Calculated properties

When Sn4S6TeSe (Cm) is calculated with HSE06+D3(BJ), the ΔE_mix vs. C2/m Sn2S3Se and C2/m Sn2S3Te is 2.551 meV/atom.